Calculated properties

| Compound | Case | Functional | Remark | Result |
|---|---|---|---|---|
| amorphous In2O3 | O atom (bonded to 3 In at 2.09 to 2.14 Å), defect-free, quenched sample 7 | r2SCAN with semicore states | such values missed their lab check; a learned potential made the glass | nuclear quadrupole coupling constant C_Q of ¹⁷O 4.15 MHz |
| a-InGaZnO (In:Ga:Zn = 4:2:3) | O atom (bonded to 3 In and 1 Ga; 3.38 Å from the defect) at an O vacancy holding one H (charge -1; as H on metal; the missing O was bonded to 1 In, 1 Ga and 2 Zn; nearest metals Zn at 1.6 Å, Ga at 1.7 Å, Zn at 2.0 Å, In at 2.6 Å and Zn at 3.2 Å) | HSE06 on r2SCAN geometries | such values missed their lab check; a learned potential made the glass; it may ionize in a larger cell; metals trap two of the electrons, and in HSE06 such forms are almost never as stable as charge +1 | nuclear quadrupole coupling constant C_Q of ¹⁷O 1.93 MHz |
| amorphous indium-gallium oxide (1:2 In:Ga) | O atom (bonded to 3 In; 3.90 Å from the defect) at interstitial H (charge +1; as a hydroxyl; nearest metals Ga at 2.4 Å, Ga at 2.5 Å, In at 2.6 Å, Ga at 2.9 Å and In at 3.3 Å) | LAK on r2SCAN geometries | such values missed their lab check; a learned potential made the glass; includes a lasting rearrangement of the glass | nuclear quadrupole coupling constant C_Q of ¹⁷O 5.16 MHz |
| amorphous gallium-zinc oxide (5:1 Ga:Zn) | O atom (bonded to 2 Ga and 1 Zn; 3.68 Å from the defect) at interstitial H (charge +1; as a hydroxyl; nearest metals Ga at 2.4 Å, Ga at 2.4 Å, Ga at 2.4 Å, Ga at 2.5 Å and Ga at 2.9 Å) | LAK on r2SCAN geometries | such values missed their lab check; a learned potential made the glass | nuclear quadrupole coupling constant C_Q of ¹⁷O 5.17 MHz |
| amorphous Ga2O3 | O atom (bonded to 3 Ga; 3.98 Å from the defect) at an O vacancy (charge +2; the missing O was bonded to 3 Ga; nearest metals Ga at 2.3 Å, Ga at 2.3 Å, Ga at 2.5 Å, Ga at 3.1 Å and Ga at 3.1 Å) | LAK on r2SCAN geometries | such values missed their lab check; a learned potential made the glass | nuclear quadrupole coupling constant C_Q of ¹⁷O 3.99 MHz |
| a-InGaZnO (In:Ga:Zn = 2:3:1) | O atom (bonded to 1 In and 2 Ga; 3.73 Å from the defect) at an O vacancy (charge 0; the missing O was bonded to 1 In, 1 Ga and 1 Zn; nearest metals In at 1.8 Å, Ga at 2.0 Å, Zn at 2.2 Å, In at 3.3 Å and In at 3.5 Å) | DFT-r2SCAN | such values missed their lab check; a learned potential made the glass; includes a lasting rearrangement of the glass | nuclear quadrupole coupling constant C_Q of ¹⁷O 4.59 MHz; quadrupolar asymmetry parameter η_Q 0.61 |
| amorphous indium-gallium oxide (3:1 In:Ga) | O atom (bonded to 4 In at 2.10 to 2.38 Å), defect-free, quenched sample 5 | r2SCAN with semicore states | such values missed their lab check; a learned potential made the glass | nuclear quadrupole coupling constant C_Q of ¹⁷O -3.02 MHz |
| a-InGaZnO (In:Ga:Zn = 3:2:1) | O atom (bonded to 3 In and 1 Ga; 2.76 Å from the defect) at an O vacancy holding two H (charge 0; as two H on metals; the missing O was bonded to 1 In, 1 Ga and 1 Zn; nearest metals Ga at 1.8 Å, Zn at 1.9 Å, In at 2.2 Å, Ga at 3.2 Å and Ga at 3.5 Å) | LAK on r2SCAN geometries | such values missed their lab check; a learned potential made the glass | nuclear quadrupole coupling constant C_Q of ¹⁷O 1.93 MHz |
| amorphous gallium-zinc oxide (2:1 Ga:Zn) | O atom (bonded to 2 Ga and 1 Zn at 1.85 to 1.88 Å) (the higher in coupling of 2 such), defect-free, quenched sample 8 | LAK on r2SCAN geometries | such values missed their lab check; a learned potential made the glass | nuclear quadrupole coupling constant C_Q of ¹⁷O 5.05 MHz |
| amorphous indium-gallium oxide (2:1 In:Ga) | O atom (bonded to 3 In and 1 Ga; 3.33 Å from the defect) at interstitial H (charge +1; as a hydroxyl; nearest metals Ga at 2.5 Å, In at 2.7 Å, In at 2.8 Å, Ga at 3.1 Å and In at 3.1 Å) | HSE06 on r2SCAN geometries | such values missed their lab check; a learned potential made the glass; includes a lasting rearrangement of the glass | nuclear quadrupole coupling constant C_Q of ¹⁷O 2.76 MHz |
| amorphous In-Ga-Zn oxide (In:Ga:Zn = 1:3:6) | O atom (bonded to 4 Zn; 3.50 Å from the defect) at interstitial H (charge +1; as a hydroxyl; nearest metals Zn at 2.3 Å, Zn at 2.4 Å, Ga at 2.5 Å, Zn at 2.6 Å and Ga at 2.7 Å) | LAK on r2SCAN geometries | such values missed their lab check; a learned potential made the glass | nuclear quadrupole coupling constant C_Q of ¹⁷O -1.41 MHz |
| a-InGaZnO (In:Ga:Zn = 2:1:2) | O atom (bonded to 1 In, 1 Ga and 1 Zn; 3.07 Å from the defect) at interstitial H (charge -1; as a hydroxyl; nearest metals Zn at 2.4 Å, In at 2.5 Å, Zn at 2.6 Å, Zn at 3.0 Å and In at 3.0 Å) | HSE06 on r2SCAN geometries | such values missed their lab check; a learned potential made the glass; it may ionize in a larger cell; metals trap two of the electrons, and in HSE06 such forms are almost never as stable as charge +1; includes a lasting rearrangement of the glass | nuclear quadrupole coupling constant C_Q of ¹⁷O -3.81 MHz |